Crystal, Symmetry, System, Theory, Remark, Result
rock-salt GeC, Fm-3m, -, PBEsol+D3(BJ), -, "near-Fermi-level density of states (DOS, window half-width ≈ 0.2 eV) 0.408 states/eV per atom; mean carrier speed at the Fermi energy 6.938 10⁵ m/s; energy relative to the P3m1 phase 713.6 meV per atom"
hexagonal close-packed metallic rhodium, -, -, WC, -, "near-Fermi-level density of states (DOS, window half-width ≈ 0.2 eV) 1.594 states/eV per atom"
ZrTiVN3, P3m1, -0.8% uniaxial strain along [1-100], PBEsol, -, "near-Fermi-level density of states (DOS, window half-width ≈ 0.2 eV) 0.489 states/eV per atom; E_strained − E_unstrained 0.788 meV per atom; uniaxial stress σ (positive in tension) -3.135 GPa"
FeCoNi, P3m1, -1% uniaxial strain along [0001], PBEsol, -, "near-Fermi-level density of states (DOS, window half-width ≈ 0.2 eV) 1.281 states/eV per atom; mean carrier speed at the Fermi energy 2.367 10⁵ m/s; spin polarisation near the Fermi level -60.94 %; maximum site-projected spin moment 2.339 μ_B; E_strained − E_unstrained 1.362 meV per atom; uniaxial stress σ (positive in tension) -3.380 GPa"
HfNb₃N₄, "P6̄m2, #187", "(101̄0) biaxial strain, ε_∥ = -2.25%, ε_⊥ = 0", PBEsol, -, "near-Fermi-level density of states (DOS, window half-width ≈ 0.2 eV) 0.182 states/eV per atom; mean biaxial stress (tension positive) -20.11 GPa"
FePTe₃, "R3̄, #148", -, LDA, -, "near-Fermi-level density of states (DOS, window half-width ≈ 0.2 eV) 0.671 states/eV per atom"
delta-tungsten mononitride, "P6̄m2, #187", under biaxial strain of +1.2% in the (0001) plane, r²SCAN, -, "near-Fermi-level density of states (DOS, window half-width ≈ 0.2 eV) 0.491 states/eV per atom; mean carrier speed at the Fermi energy 7.248 10⁵ m/s; E_strained − E_unstrained 5.368 meV per atom; mean biaxial stress (tension positive) 7.462 GPa"
ZrTi₃Si₄, "Pmmm, #47", [100] axis strained uniaxially by +1%, PBEsol, -, "near-Fermi-level density of states (DOS, window half-width ≈ 0.2 eV) 0.574 states/eV per atom; E_strained − E_unstrained 0.486 meV per atom; uniaxial stress σ (positive in tension) 1.181 GPa"
Hg₂AsBr, "P3m1, #156", in the Hg₂AsCl lattice, PBE, -, "near-Fermi-level density of states (DOS, window half-width ≈ 0.2 eV) 0.143 states/eV per atom"
molybdenum monophosphide (MoP), "Fm3̄m, #225", -, PBE, -, "near-Fermi-level density of states (DOS, window half-width ≈ 0.2 eV) 1.252 states/eV per atom; mean carrier speed at the Fermi energy 3.739 10⁵ m/s; energy per atom referenced to the WC-type structure 674.2 meV per atom"
1T-TiSe2, P-3m1, -2.4% biaxial strain in the (0001) plane, r2SCAN+rVV10, -, "near-Fermi-level density of states (DOS, window half-width ≈ 0.2 eV) 0.238 states/eV per atom; mean carrier speed at the Fermi energy 4.138 10⁵ m/s; E_strained − E_unstrained 13.19 meV per atom; mean biaxial stress (tension positive) -3.786 GPa"
fluorite-type CoSi2, Fm-3m, -1.5% biaxial strain in the (110) plane, vdW-DF2, -, "near-Fermi-level density of states (DOS, window half-width ≈ 0.2 eV) 0.386 states/eV per atom; mean carrier speed at the Fermi energy 6.792 10⁵ m/s; E_strained − E_unstrained 5.062 meV per atom; mean biaxial stress (tension positive) -4.078 GPa"
BaSrCrBiSe₆, "F4̄3m, #216", -, PBEsol, -, "near-Fermi-level density of states (DOS, window half-width ≈ 0.2 eV) 0.870 states/eV per atom; spin polarisation near the Fermi level 46.70 %; maximum site-projected spin moment 2.401 μ_B"
MoRe, "Pm3̄m, #221", at 16 GPa, revPBE+SOC, -, "near-Fermi-level density of states (DOS, window half-width ≈ 0.2 eV) 0.904 states/eV per atom; mean carrier speed at the Fermi energy 6.316 10⁵ m/s"
RuCo₂Si₆, "P3̄m1, #164", -, LDA, -, "near-Fermi-level density of states (DOS, window half-width ≈ 0.2 eV) 0.336 states/eV per atom"
TaWC₂, "R3̄m, #166", [0001] axis strained uniaxially by +3.6%, PBE, -, "near-Fermi-level density of states (DOS, window half-width ≈ 0.2 eV) 0.387 states/eV per atom; mean carrier speed at the Fermi energy 7.543 10⁵ m/s; E_strained − E_unstrained 17.84 meV per atom; uniaxial stress σ (positive in tension) 14.35 GPa"
dimagnesium plumbide (Mg₂Pb), "Fm3̄m, #225", at 8 GPa, PBEsol, -, "near-Fermi-level density of states (DOS, window half-width ≈ 0.2 eV) 0.071 states/eV per atom"
PVO₃, "P4mm, #99", at 5 GPa, LDA+U, -, "near-Fermi-level density of states (DOS, window half-width ≈ 0.2 eV) 0.348 states/eV per atom; spin polarisation near the Fermi level 51.68 %; maximum site-projected spin moment 1.218 μ_B"
TaNbCN, P3m1, +1.2% uniaxial strain along [0001], SCAN, -, "near-Fermi-level density of states (DOS, window half-width ≈ 0.2 eV) 0.501 states/eV per atom; mean carrier speed at the Fermi energy 3.875 10⁵ m/s"
Ni2Sn, P63/mmc, -, LDA, -, "near-Fermi-level density of states (DOS, window half-width ≈ 0.2 eV) 0.595 states/eV per atom"
η-AuSn₄, "Ccce, #68", -, WC, -, "near-Fermi-level density of states (DOS, window half-width ≈ 0.2 eV) 0.427 states/eV per atom"
CsCl-type ruthenium monosilicide, -, -, PBEsol, doubtful, "near-Fermi-level density of states (DOS, window half-width ≈ 0.2 eV) 0.126 states/eV per atom"
ThPt₂Si₂, "I4/mmm, #139", under biaxial strain of -2.4% in the (100) plane, LAK, -, "near-Fermi-level density of states (DOS, window half-width ≈ 0.2 eV) 0.420 states/eV per atom"
SnSi₄C₃Ge₂, "R3m, #160", at 4.5 GPa, GFN1-xTB (tight binding), -, "near-Fermi-level density of states (DOS, window half-width ≈ 0.2 eV) 0.133 states/eV per atom"